DFT results

Al2Se4Zn (101) in I-42m, slab thickness = 9.7 Å by HSE -> mean distance to the nearest neighbour 2.338 Å, distance between the film's outermost nuclei 8.937 Å, shortest distance between two atoms 2.255 Å
NiAs-type NbS (10-10), slab thickness = 11.3 Å by r²SCAN -> mean distance to the nearest neighbour 2.451 Å, distance between the film's outermost nuclei 10.52 Å, shortest distance between two atoms 2.351 Å
UCuPO in P4/nmm, (100) surface, 5.6 Å film by GGA-PBEsol -> mean distance to the nearest neighbour 2.228 Å, distance between the film's outermost nuclei 4.309 Å, shortest distance between two atoms 2.126 Å
MgPbSSe (11-20) in P-6m2, slab thickness = 10.0 Å by HSE -> mean distance to the nearest neighbour 2.654 Å, distance between the film's outermost nuclei 8.457 Å, shortest distance between two atoms 2.489 Å
CuMoO4-III (010), slab thickness = 9.7 Å by HSE (remark: not the ground state) -> mean distance to the nearest neighbour 1.810 Å, distance between the film's outermost nuclei 9.257 Å, shortest distance between two atoms 1.704 Å
FeCo8Ni3 in P-31m, (10-10) surface, 11.1 Å film by r²SCAN -> mean distance to the nearest neighbour 2.401 Å, distance between the film's outermost nuclei 9.757 Å, shortest distance between two atoms 2.336 Å
Pt2Rh, film, in (001) orientation,, around 12 angstroms thick, outermost platinum swapped out for iridium by GGA-PBEsol -> mean distance to the nearest neighbour 2.679 Å, height between the outermost atoms 9.616 Å, distance from a replaced site to the nearest atom of the rest of the film 2.643 Å
In2Mg6N (111) in Fm-3m, slab thickness = 20.4 Å by r²SCAN -> mean distance to the nearest neighbour 2.370 Å, distance between the film's outermost nuclei 18.34 Å, shortest distance between two atoms 2.149 Å
Rh3Ga in Pm-3m, (311) surface, 11.4 Å film by r²SCAN -> mean distance to the nearest neighbour 2.588 Å, distance between the film's outermost nuclei 10.08 Å, shortest distance between two atoms 2.533 Å
Ge2Mn3 (10-11) in R-3m, slab thickness = 8.4 Å by GGA-PBEsol (remark: doubtful) -> mean distance to the nearest neighbour 2.402 Å, distance between the film's outermost nuclei 7.601 Å, shortest distance between two atoms 2.340 Å
AgCo2Cu (11-20) in R3m, slab thickness = 3.9 Å by r²SCAN -> mean distance to the nearest neighbour 2.402 Å, distance between the film's outermost nuclei 3.002 Å, shortest distance between two atoms 2.166 Å
CoNi3Pt2 (11-20) in P3m1, slab thickness = 5.3 Å by GGA-PBEsol -> mean distance to the nearest neighbour 2.415 Å, distance between the film's outermost nuclei 4.033 Å, shortest distance between two atoms 2.319 Å
CuSb2Yb, film, in (100) orientation,, around 13 angstroms thick, outermost ytterbium swapped out for lutetium by GGA-PBEsol -> mean distance to the nearest neighbour 2.762 Å, height between the outermost atoms 11.34 Å, distance from a replaced site to the nearest atom of the rest of the film 2.910 Å
Ba2Rh2Zn (11-20) in R-3m, slab thickness = 4.4 Å by r²SCAN -> mean distance to the nearest neighbour 2.565 Å, distance between the film's outermost nuclei 2.898 Å, shortest distance between two atoms 2.472 Å
NiSTe in P3m1, 2D sheet, layer count 2 by r2SCAN+D3(BJ) -> mean distance to the nearest neighbour 2.382 Å, height between the outermost atoms 7.421 Å, mean spacing of the layers 4.923 Å
CoGa2Mg (010) in P2_1/c, slab thickness = 10.7 Å by r²SCAN -> mean distance to the nearest neighbour 2.439 Å, distance between the film's outermost nuclei 10.29 Å, shortest distance between two atoms 2.280 Å